Calculated properties

According to r2SCAN meta-GGA, orthorhombic BaCu₂In₅ (Immm) has a formation energy of -0.30 eV/atom. According to r2SCAN meta-GGA, monoclinic N₆Na₃ScU₂ (C2/m) has a formation energy of -1.29 eV/atom. At the r2SCAN+rVV10 level, triclinic C₂₀H₃₆N₄O₁₀ (P1̄) shows a formation energy of -0.45 eV/atom. According to r2SCAN+rVV10, rhombohedral I₆NaNp (R3̄) has a formation energy of -0.98 eV/atom. At the r2SCAN meta-GGA level, monoclinic Ca₃Hf₄O₁₂Sr (Pm) shows a formation energy of -3.65 eV/atom. According to r2SCAN meta-GGA, rhombohedral LaMg₁₇Y (R3m) has a formation energy of -0.06 eV/atom. At the r2SCAN+rVV10 level, Sr3Nd2UAs6 (C2/m) shows a formation energy of -1.43 eV/atom. According to r2SCAN meta-GGA, tetragonal BiLa₅Ru₂ (I4/mcm) has a formation energy of -0.54 eV/atom. According to r2SCAN meta-GGA, hexagonal Au₂Zn₃Zr (P6/mmm) has a formation energy of -0.34 eV/atom. According to r2SCAN+rVV10, trigonal AgCdCl₆Tl (P3̄1c) has a formation energy of -1.04 eV/atom. At the r2SCAN+rVV10 level, monoclinic As₂BCs₃ (C2/c) shows a formation energy of -0.56 eV/atom. According to r2SCAN+rVV10, LiUSnS4 (Imma) has a formation energy of -1.21 eV/atom. According to r2SCAN+U, monoclinic Ba₄CuO₁₂Re₂ (C2/m) has a formation energy of -2.50 eV/atom. At the r2SCAN meta-GGA level, hexagonal PdZn₅ (P6̄2m) shows a formation energy of -0.25 eV/atom. At the r2SCAN meta-GGA level, tetragonal F₁₃KSb₄ (I4̄) shows a formation energy of -2.59 eV/atom. According to r2SCAN meta-GGA, rhombohedral K₄LiO₈Rh₃ (R3̄m) has a formation energy of -1.35 eV/atom.